Calculated properties

Calculations on La3YO6 (Cm) with MS-PBEl (remark: doubtful: it includes the strain energy of another functional's geometry) yield an energy relative to the composition-weighted average of La2O3 and Y2O3 in their P-3m1 forms of 16.70 meV/atom.